Formula & Symmetry & System & Functional & Remark & Result \\
\hline
(100)-oriented Fr1 H2 Na1 surface & P4/nmm, no. 129 & thickness t = 18.0 Å & HSE06 & - & valence band maximum below the vacuum level 4.16 eV \\
Ge1 S4 Si1 & P21, no. 4 & - & r²SCAN & doubtful: it includes the strain energy of another functional's geometry & enthalpy of formation -0.59 eV atom⁻¹ \\
Co2 Cr2 Ni1 Pt3 & Fmmm, no. 69 & - & PBEsol & doubtful & average volume per atom 12.7 Å³/atom \\
Ba2AlSiP & P-1 & neutral P vacancy, 30-atom cell, from the pure elements & GAM & doubtful: it includes the strain energy of another functional's geometry & energy of formation 1.62 eV \\
La3Pd2Au3 & Cmcm & - & WC & - & D(E) averaged from about 0.4 eV below to about 0.4 eV above EF 0.552 states/eV per atom \\
Cr3 Hf2 W1 & R-3m, no. 166 & - & PBEsol & - & D(E) averaged from about 0.4 eV below to about 0.4 eV above EF 0.671 states/eV per atom \\
Ag1 Ni1 Se3 & C2/m, no. 12 & - & r²SCAN & - & average volume per atom 20.0 Å³/atom \\
(11-20)-oriented Ag1 Mn1 Se2 surface & P-3m1, no. 164 & thickness t = 5.6 Å & HSE06 & doubtful: it includes the strain energy of another functional's geometry & E_surf 0.46 J/m2 \\
HfTiGe2O8 & Cm & F substituting for O (site 4 of 8), 1 in 24 & r²SCAN & - & substitution energy E_sub 0.11 eV \\
Ag1 Al4 Cu3 La2 & P-4m2, no. 115 & neutral Cu-on-Al antisite (Cu_{Al}) (site 3 of 3), cell size N_atoms = 30 & r²SCAN & - & avg. 1NN radial relaxation around the defect (+ outward, − inward) -0.014 Å; greatest distance moved by any host atom 0.084 Å \\
Ti3VCo4 & P4/mmm & - & r²SCAN & - & lattice parameter a 2.971 Å; unit-cell parameter c 11.79 Å; density 6.866 g cm⁻³; mean nearest-neighbor separation 2.559 Å; minimum interatomic distance 2.541 Å \\
PuAl2 & Fd-3m & - & TM & - & largest on-site spin moment 5.089 Bohr magnetons \\